DFT results

compound; space group; method; free-carrier plasma frequency [eV]; √⟨v_F²⟩ [×10⁵ m/s]; product of electrical resistivity ρ and carrier mean free path λ [×10⁻¹⁶ Ω m²]; minimum unscreened plasma frequency [eV]; maximum plasma frequency [eV]; ρλ along the most favorable axis [×10⁻¹⁶ Ω m²]
NaZn5; P6/mmm; DFT-r2SCAN; 6.43; 10.6; 13.3; 6.06; 7.12; 11.6